Computed values

r²SCAN gives CsMgScS3 (Cmcm) a LTC in the direction of easiest heat flow at room temperature from the phonon Boltzmann equation at the r2SCAN level of 3.22 W/m-K. r²SCAN gives the (102) surface of chalcopyrite AgGaS2 (I-42d) a surface energy of 0.50 J/m^2. r²SCAN predicts that Ti3MoC4 (R-3m) has a current spin polarisation (positive for majority spin) of 0.00 %, a minimum directional plasma frequency of 3.89 eV, a ħω_p (largest principal component) of 4.06 eV, a bulk resistivity times mean free path, ρ0λ of 16.6 10⁻¹⁶ Ω m², a resistivity times electron mean free path along the axis where the product is smallest of 15.7 10⁻¹⁶ Ω m² and a worst-axis ρλ product of 18.7 10⁻¹⁶ Ω m². HSE06 gives MgCdZn2S4 (I-42m) (temperature: 300) a HSE06 κph(300 K) along the crystallographic c axis from the Peierls–Boltzmann equation of 11.52 W/m-K. r2SCAN+U gives spinel MnFe2O4 (Fd-3m) a mean free path at which the normalized cumulative κph reaches 0.5 at room temperature in r²SCAN+U BTE calculations of 119.4 nm and a r2SCAN+U BTE 4ph share of heat-carrying phonon scattering at room temperature of 4.5 %. r2SCAN+rVV10 gives La2Te (I4/mmm) an Ep,mid/Ep,max of the three principal plasma energies of 1 and a solar absorptivity of a planar surface of 42 %. r²SCAN gives 1T-silicon ditelluride a current spin polarisation (positive for majority spin) of 0.00 %, a minimum directional plasma frequency of 2.23 eV, a ħω_p (largest principal component) of 4.12 eV, a bulk resistivity times mean free path, ρ0λ of 22.2 10⁻¹⁶ Ω m², a resistivity times electron mean free path along the axis where the product is smallest of 17.1 10⁻¹⁶ Ω m² and a worst-axis ρλ product of 56.5 10⁻¹⁶ Ω m². r²SCAN predicts that Ag2ZnAl (Pmm2) has a calculated energy band gap of 0.00 eV. r²SCAN predicts that FePd15Cu4 (P4/mmm) has a mass density of 11.15 g/cm3, an energy relative to the most stable decomposition products of 16 meV per atom, a crystal binding energy relative to isolated atoms of 4.17 eV/atom and an electronic density of states at the Fermi level N(EF) of 0.97 per eV per atom. r2SCAN+rVV10 predicts that the (110) surface plane of K3SbSe3 (P2_13) has a surface energy of 0.32 J/m^2. r²SCAN gives CdAlSbSe (R3m) a formation energy per atom of -0.55 eV/atom. r²SCAN predicts that VFe2B4 (Immm) has a K0 of 243 GPa.